Simulation summary

When dicalcium nitride (R-3m, no. 166) (at 1 GPa) is calculated with DFT-PBE, the resistivity times mean free path, ρλ (in the basal plane) is 21.73 10⁻¹⁶ Ω m² and the resistivity times mean free path, ρλ (along c) is 226.0 10⁻¹⁶ Ω m². When Al<sub>2</sub>Nb (P6/mmm, no. 191) is calculated with DFT-PBEsol, the resistivity times mean free path, ρλ (in the basal plane) is 12.15 10⁻¹⁶ Ω m² and the resistivity times mean free path, ρλ (along c) is 10.06 10⁻¹⁶ Ω m². When CdPd (P-6m2) is calculated with DFT-r2SCAN, the resistivity times mean free path, ρλ (in the basal plane) is 9.770 10⁻¹⁶ Ω m² and the resistivity times mean free path, ρλ (along c) is 11.39 10⁻¹⁶ Ω m². We ran DFT-r2SCAN on gamma-molybdenum monocarbide and found that its resistivity times mean free path, ρλ (in the basal plane) is 15.83 10⁻¹⁶ Ω m² and its resistivity times mean free path, ρλ (along c) is 20.27 10⁻¹⁶ Ω m². We ran AM05 on α-titanium (P6<sub>3</sub>/mmc, no. 194) (-0.8% biaxial strain in the (0001) plane) and found that its resistivity times mean free path, ρλ (in the basal plane) is 12.62 10⁻¹⁶ Ω m², its resistivity times mean free path, ρλ (along c) is 9.537 10⁻¹⁶ Ω m², its energy relative to the unstrained cell is 1.405 meV/atom and its mean in-plane stress, positive in tension is -1.627 GPa. When face-centered tetragonal indium is calculated with DFT-PBE, the resistivity times mean free path, ρλ (in the basal plane) is 6.646 10⁻¹⁶ Ω m² and the resistivity times mean free path, ρλ (along c) is 7.491 10⁻¹⁶ Ω m². When Sn<sub>2</sub>AgPd (P-3m1, no. 164) (on the lattice of PdNiSn2) is calculated with DFT-r2SCAN, the resistivity times mean free path, ρλ (in the basal plane) is 9.314 10⁻¹⁶ Ω m² and the resistivity times mean free path, ρλ (along c) is 12.69 10⁻¹⁶ Ω m². We ran DFT-PBEsol on tetragonal yttrium dicarbide (I4/mmm, no. 139) (-1% uniaxial strain along [001]) and found that its resistivity times mean free path, ρλ (in the basal plane) is 11.84 10⁻¹⁶ Ω m², its resistivity times mean free path, ρλ (along c) is 8.027 10⁻¹⁶ Ω m², its energy relative to the unstrained cell is 2.113 meV/atom and its uniaxial stress, positive in tension is -5.238 GPa. We ran DFT-PBEsol on β-lithium aluminide (Fd-3m, no. 227) (-1% biaxial strain in the (001) plane) and found that its resistivity times mean free path, ρλ (in the basal plane) is 35.29 10⁻¹⁶ Ω m², its resistivity times mean free path, ρλ (along c) is 27.33 10⁻¹⁶ Ω m², its energy relative to the unstrained cell is 0.524 meV/atom and its mean in-plane stress, positive in tension is -0.644 GPa. When hcp magnesium (at 8 GPa) is calculated with DFT-PBEsol, the resistivity times mean free path, ρλ (in the basal plane) is 9.847 10⁻¹⁶ Ω m² and the resistivity times mean free path, ρλ (along c) is 9.138 10⁻¹⁶ Ω m². When AlCuCoTa (P4mm, no. 99) is calculated with PW91, the resistivity times mean free path, ρλ (in the basal plane) is 8.930 10⁻¹⁶ Ω m² and the resistivity times mean free path, ρλ (along c) is 28.25 10⁻¹⁶ Ω m². We ran revPBE on alpha-hafnium and found that its resistivity times mean free path, ρλ (in the basal plane) is 15.19 10⁻¹⁶ Ω m² and its resistivity times mean free path, ρλ (along c) is 12.38 10⁻¹⁶ Ω m². When zirconium difluoride (I4/mmm, no. 139) is calculated with DFT-r2SCAN, the resistivity times mean free path, ρλ (in the basal plane) is 28.21 10⁻¹⁶ Ω m² and the resistivity times mean free path, ρλ (along c) is 6.024 10⁻¹⁶ Ω m². We ran DFT-PBEsol on TaVC<sub>2</sub> (P-6m2, no. 187) and found that its resistivity times mean free path, ρλ (in the basal plane) is 11.00 10⁻¹⁶ Ω m² and its resistivity times mean free path, ρλ (along c) is 5.800 10⁻¹⁶ Ω m². When lutetium (P6<sub>3</sub>/mmc, no. 194) is calculated with DFT-PBEsol, the resistivity times mean free path, ρλ (in the basal plane) is 13.46 10⁻¹⁶ Ω m² and the resistivity times mean free path, ρλ (along c) is 5.788 10⁻¹⁶ Ω m². When α-molybdenum diboride (on the lattice of NbB2) is calculated with PBE+rVV10L, the resistivity times mean free path, ρλ (in the basal plane) is 5.891 10⁻¹⁶ Ω m² and the resistivity times mean free path, ρλ (along c) is 4.546 10⁻¹⁶ Ω m².